DFT results

With r2SCAN, we obtain for In6GaAs7 (#160) an E_form of -0.38 eV atom⁻¹.

With r2SCAN, we obtain for TaW2Mo4 (#107) an E_form of -0.08 eV atom⁻¹.

Calculations on LaAu2In2 (I4/mmm) with vdW-DF2 (remark: doubtful: it includes the strain energy of another functional's geometry) yield an E_form of -0.37 eV atom⁻¹.

With r2SCAN, we obtain for AuAg4 (I4/mmm) an E_form of -0.03 eV atom⁻¹.